compound; space group; system; method; remark; result
MgLaCuGa intermetallic; F-43m; In-on-Mg substitution (In_{Mg}), substituted fraction x = 1/8; LDA; -; electronic density of states near the Fermi level (within about 0.4 eV) 0.421 states/eV per atom
gadolinium bismuth oxide (Gd6BiO12); R-3; neutral O interstitial (O_{i}), 38-atom supercell; PBEsol; -; "electronic density of states near the Fermi level (within about 0.4 eV) 0.254 states/eV per atom; spin polarisation in the vicinity of the Fermi level 94.22 %; M_tot per cell 82 μ_B; largest local spin magnetic moment μ_spin 6.822 μ_B"
TaNb2WMo4 intermetallic; P2/m; -; SG4; -; electronic density of states near the Fermi level (within about 0.4 eV) 0.564 states/eV per atom
barium strontium manganese oxide (BaSrMn2O5); P4/mmm; -; PBEsol; not the ground state; "electronic density of states near the Fermi level (within about 0.4 eV) 0.273 states/eV per atom; spin polarisation in the vicinity of the Fermi level 30.59 %; largest local spin magnetic moment μ_spin 3.191 μ_B"
Sc9In3N2; P-3m1; Pb substituting for In (site 2 of 2), 1 in 6; LDA; -; electronic density of states near the Fermi level (within about 0.4 eV) 0.836 states/eV per atom
Ti6IrPd intermetallic; Pm-3; Ag-on-Ir substitution (Ag_{Ir}), substituted fraction x = 1/4; r²SCAN+rVV10; -; electronic density of states near the Fermi level (within about 0.4 eV) 1.242 states/eV per atom
MnIrPtGa intermetallic; I-4m2; neutral antisite Pt on the Ga sublattice (Pt_{Ga}), 32-atom supercell; r²SCAN+rVV10; -; "electronic density of states near the Fermi level (within about 0.4 eV) 0.319 states/eV per atom; spin polarisation in the vicinity of the Fermi level -5.46 %; M_tot per cell 0.992 μ_B; largest local spin magnetic moment μ_spin 3.963 μ_B"
CaMg3Al8 intermetallic; P3m1; neutral Al vacancy (V_{Al}) (site 3 of 4), 36-atom supercell; HSE06; -; electronic density of states near the Fermi level (within about 0.4 eV) 0.385 states/eV per atom
barium molybdenum oxide (BaMoO3); P63/mmc; Bi-on-Mo substitution (Bi_{Mo}), substituted fraction x = 1/8; HSE06; -; electronic density of states near the Fermi level (within about 0.4 eV) 0.270 states/eV per atom
Ag12InSn3; P4/mmm; neutral Ag vacancy (site 4 of 5), 32-atom cell; MS-PBEl; -; electronic density of states near the Fermi level (within about 0.4 eV) 0.329 states/eV per atom
MoRu4Co3 intermetallic; Cmm2; neutral antisite Ru on the Co sublattice (Ru_{Co}) (site 2 of 2), 32-atom supercell; r2SCAN; -; "electronic density of states near the Fermi level (within about 0.4 eV) 0.946 states/eV per atom; spin polarisation in the vicinity of the Fermi level -7.86 %; M_tot per cell 13.96 μ_B; largest local spin magnetic moment μ_spin 1.519 μ_B"
zirconium iron germanide (ZrFe3Ge2); P63/mmc; neutral Ge vacancy (V_{Ge}), 36-atom supercell; PBEsol; -; "electronic density of states near the Fermi level (within about 0.4 eV) 0.737 states/eV per atom; spin polarisation in the vicinity of the Fermi level -16.74 %; M_tot per cell 27.95 μ_B; largest local spin magnetic moment μ_spin 2.555 μ_B"
La2RhNi8Al intermetallic; Cmmm; neutral La vacancy (V_{La}), 36-atom supercell; r2SCAN; -; electronic density of states near the Fermi level (within about 0.4 eV) 1.097 states/eV per atom
rubidium lithium cadmium fluoride (Rb2LiCdF6); Fm-3m; K-on-Li substitution (K_{Li}), substituted fraction x = 1/4; HSE12; -; electronic density of states near the Fermi level (within about 0.4 eV) 0.302 states/eV per atom
lanthanum palladium copper arsenide (La2PdCu3As4); P-4m2; -; PBEsol; -; electronic density of states near the Fermi level (within about 0.4 eV) 0.315 states/eV per atom
BaPt2Ga2 intermetallic; I4/mmm; Sr-on-Ba substitution (Sr_{Ba}), substituted fraction x = 1/5; vdW-DF; -; electronic density of states near the Fermi level (within about 0.4 eV) 0.510 states/eV per atom
V2Mo2S5Te3; P3m1; Sb-on-Te substitution (Sb_{Te}) (site 1 of 3), substituted fraction x = 1/9; r²SCAN+rVV10; -; "electronic density of states near the Fermi level (within about 0.4 eV) 0.344 states/eV per atom; spin polarisation in the vicinity of the Fermi level -8.52 %; M_tot per cell 5.948 μ_B; largest local spin magnetic moment μ_spin 1.115 μ_B"
Nb6PtAl intermetallic; Pm-3; Si-on-Al substitution (Si_{Al}), substituted fraction x = 1/4; r2SCAN; -; electronic density of states near the Fermi level (within about 0.4 eV) 1.094 states/eV per atom
hafnium manganese germanide (HfMn6Ge6); P6/mmm; neutral antisite Mn on the Ge sublattice (Mn_{Ge}) (site 1 of 3), 39-atom supercell; r2SCAN; -; "electronic density of states near the Fermi level (within about 0.4 eV) 0.412 states/eV per atom; spin polarisation in the vicinity of the Fermi level -1.90 %; M_tot per cell 42.08 μ_B; largest local spin magnetic moment μ_spin 3.384 μ_B"
Ba2Zn7In intermetallic; C222; -; r²SCAN+SOC; -; electronic density of states near the Fermi level (within about 0.4 eV) 0.572 states/eV per atom
VIr6Rh; P4/mmm; neutral Ir-on-V antisite, 32-atom cell; r2SCAN; -; electronic density of states near the Fermi level (within about 0.4 eV) 0.915 states/eV per atom
Pt4S3Te5; P3m1; -; r²SCAN+D3(BJ); -; electronic density of states near the Fermi level (within about 0.4 eV) 0.321 states/eV per atom
Y2Pd2In intermetallic; P4/mbm; Ni-on-Pd substitution (Ni_{Pd}), substituted fraction x = 1/12; PBEsol; -; electronic density of states near the Fermi level (within about 0.4 eV) 0.599 states/eV per atom
zirconium copper phosphide (Zr4CuP); P4/mcc; neutral Cu vacancy (V_{Cu}), 24-atom supercell; PBEsol; -; electronic density of states near the Fermi level (within about 0.4 eV) 0.906 states/eV per atom